| crystal | space group | functional | result | measured |
|---|---|---|---|---|
| Al$_2$AsInP$_2$ | I$\bar{4}$m2 | GFN1-xTB (tight binding) | lowest zone-center optical phonon frequency (negative if imaginary) 58.73 cm^-1 | - |
| Se$_4$SnZr | I$\bar{4}$ | LDA | lowest zone-center optical phonon frequency (negative if imaginary) 36.16 cm^-1 | - |
| ZnPt | P-6m2 | PBEsol | lowest zone-center optical phonon frequency (negative if imaginary) 120.7 cm^-1; phonon-limited basal-plane resistivity at 300 K 6.772 micro-ohm cm; c-axis resistivity due to electron-phonon scattering at 300 K 4.403 micro-ohm cm; electron-phonon mass enhancement parameter λ 0.308; average distance an electron travels between collisions at 300 K 14.79 nm | - |
| AlB2-type ScB2 | P6/mmm | r2SCAN | lowest zone-center optical phonon frequency (negative if imaginary) 418.9 cm^-1; phonon-limited basal-plane resistivity at 300 K 8.464 micro-ohm cm; c-axis resistivity due to electron-phonon scattering at 300 K 9.411 micro-ohm cm; electron-phonon mass enhancement parameter λ 0.319; average distance an electron travels between collisions at 300 K 13.44 nm | resistivity 55 μΩ cm (293 K, approximate, read from a figure), resistivity 55 μΩ cm |